Computed values

scalar-relativistic LDA run on neutral Rb atom interacting with a neutral Bi atom in vacuum, lowest electronic state found, relative to the separate atoms (remark: not checked against measurements) finished: interaction energy at a separation of 0.8 Å = 714.4 eV, interaction energy at a separation of 0.9 Å = 444.4 eV, interaction energy at a separation of 1 Å = 284.7 eV
transition-state theory on r²SCAN+rVV10 run on OH-terminated amorphous Al₂O₃ (7.2 OH nm⁻²), reaction InMe3 → InMe2* + Me* (InMe3 = trimethylindium), 1.11 nm² cell, gas at 10 Pa (remark: this method missed its lab check on sticking probabilities; includes a surface proton's move; one patch of a glass that a learned potential made; the slab has a lower form; with estimated vibrations) finished: log10 of the pre-exponential factor for the reaction from the adsorbed state in s⁻¹ at 250 °C = 12.0, base-10 logarithm of the unimolecular rate constant from the adsorbed state in s⁻¹ at 250 °C = 8.7
r²SCAN+rVV10//rev-vdW-DF2 run on SiH₃SiH₂ adsorbed on the Co/Si-terminated CoSi(100) surface (remark: the same calculation in rev-vdW-DF2 missed its lab check; the slab's lower magnetic state isn't used) finished: E_f (vs. SiH₄(g), H₂(g)) = -2.80 eV
r²SCAN+rVV10 run on organosilicate glass (SiCOH) with 25% of its bridges as Si-CH₂-Si (Si₃₂C₁₆O₄₈H₃₂ model), reaction Si-C + HF → Si-F + H-C of one molecule with one Si-C bond, at one 1.85 Å bond picked as typical, with the attacked Si bonded to 2 O and 2 C, and the leaving C to 2 H and 2 Si at angles of 105°, 109° and 118° to the bond, in the product (remark: the glass is a bond-switching model) finished: distance of the departing carbon atom from the attacked silicon atom = 3.56 Å, d(Si–F) between the attacked atom and the F from the molecule = 1.59 Å, distance d(F–H) between the molecule's F and the H being transferred = 2.31 Å, distance between the leaving C and the transferred H = 1.09 Å
PBE0-D3(BJ) run on the gas-phase reaction WO2 → WO + O (remark: not checked against measurements; spin-orbit coupling is treated only roughly; a ground state's spin is unsure) finished: enthalpy of bond dissociation at 298 K = 651.3 kJ mol⁻¹, molar reaction entropy Δ_rS_m at 298 K and 1 bar = 123 J/(mol K)
r²SCAN+rVV10 run on WF6 adsorbed on hydroxylated wurtzite ZnO(10-10), with 3.0 terminal OH, 3.0 bridging OH and 3.0 H2O per nm², coverage 0.75 per nm², intact (remark: a bond of the surface opens) finished: adsorption-induced deformation energy of the surface = 4.38 eV, adsorbate deformation energy = 4.52 eV, adsorbate-surface interaction energy relative to the deformed fragments = -10.72 eV, non-local van der Waals contribution to the adsorption energy = -0.42 eV
ωB97M-V//ωB97X-D3(BJ) run on gaseous Sn(SiH3), name: (silyl)tin finished: Sn(5p) character of the attached electron's orbital at the anion's equilibrium geometry = 93 %, H(1s) character of the attached electron's orbital at the anion's equilibrium geometry = 4 %, root-mean-square orbital radius r_rms of the excess electron (relaxed anion) = 2.1 Å
DD-PBE0 on HSE06 geometries run on cubic Y2O3 (space group Ia-3), vacancy of O, charge -1, spin 1/2, about C1 symmetry, nucleus: O with 4 Y at 2.24 to 2.30 Å, 4.32 Å from the atom with the most spin finished: isotropic hyperfine parameter a for ¹⁷O = -9.91 MHz, anisotropic ¹⁷O hyperfine coupling constant b (A∥ = a + 2b) = -1.84 MHz, quadrupolar coupling constant χ of oxygen-17 = -0.85 MHz, site spin magnetisation (Voronoi-cell integration) = 0.036 electrons
r2SCAN run on beta-Si₃N₄, silicon–nitrogen divacancy, on the N site with 3 Si neighbours at a mean 1.73 Å, net spin 2 μB at charge +1 and 1 μB at charge 0 (remark: such values missed their lab check) finished: 0 K emission peak width (FWHM) for capture of a CBM electron by the +1 charge state = 0.50 eV
LDA on r²SCAN+rVV10 geometries run on a shorted capacitor of polar (Pca21) Hf0.5Zr0.5O2 (001) between Ti-ended TiN(111) electrodes, 8 cation planes thick, ordered alloy, rock-salt TiN strained to fit the film, abrupt single-domain model, polarization counted from cubic fluorite, with 1 O added for each outermost cation at its top interface, polarized toward the top interface (remark: not checked against measurements; a band edge is near the Fermi level in r2SCAN+rVV10, so carriers may spill into the film) finished: Ez in the film (+z along the out-of-plane polarization) = -2.5 MV/cm
detailed balance with unit sticking on r²SCAN+rVV10//rev-vdW-DF2 run on W(CH3)6 adsorbed on Si-terminated tetragonal WSi2(112) (remark: the same calculation in rev-vdW-DF2 missed its lab check on binding energies) finished: log10 of the desorption rate constant in s⁻¹ at 200 °C = 10.7, log10 of the desorption rate constant in s⁻¹ at 300 °C = 11.6, log10 of the desorption rate constant in s⁻¹ at 400 °C = 12.3
r2SCAN run on Si (space group Fd3̄m), La on an interstitial site at the Shockley partial with a 90° angle between Burgers vector and dislocation line, Burgers vector 1/6⟨112⟩, line along ⟨110⟩, glide plane (111), core structure: glide set, with the double-period reconstruction, one defect per 15.4 Å of line (remark: this method missed its lab check) finished: defect–dislocation interaction energy at defect charge q = +1, with attraction counted as positive = 2.81 eV